Computed values

[r2SCAN+rVV10] uncovered (111) face of copper, surface Cu atom (bonded to 9 Cu, and to Si of the adsorbate; level with the adsorbate-free surface's top heavy atom; one of 3 alike) beside reacted SiI4 (split into ISi (on Cu) and 3 × I (on Cu)), adsorbate coverage of 1.14 per nm² (remark: other products may be lower): min. Cu-Cu bond distance = 2.45 Å, maximum Cu–Cu bond length = 2.60 Å, Cu(surface)-Si(adsorbate) bond distance = 2.24 Å